First-principles data

beta-Si3N4, substitutional chromium on the silicon site, charge 0, spin 1, about Cs symmetry, nucleus: N with 2 Si at 1.71 to 1.72 Å and 1 Cr at 1.84 Å, 1.84 Å from the atom with the most spin, mean of 2 alike by DD-PBE0 on HSE06 geometries -> ¹⁴N isotropic hyperfine coupling constant -4.38 MHz, nitrogen-14 anisotropic hyperfine parameter (A∥ − a)/2 1.02 MHz, CQ(¹⁴N) -1.71 MHz, integrated spin magnetization in the atom's Voronoi volume 0.021 electrons